Computed values

Crystal  Case  Theory  Remark  Normalised mid-film polar displacement δ/δ_bulk along the bulk displacement direction [%]  Magnitude of the in-plane cation off-centering relative to the anions at the slab center [Å]  Relative cation–anion displacement at the centre of the film (positive for cations shifted towards the positive surface) [Å]
a free-standing (0001) film of 6 cation layers cut from wurtzite (P63mc) GaN  2×2 cell, with 2 × (OH⁻ added on the positive face and H⁺ added on the negative face) per 35 Å² cell  r2SCAN+rVV10  not checked against measurements  87  0.001  0.555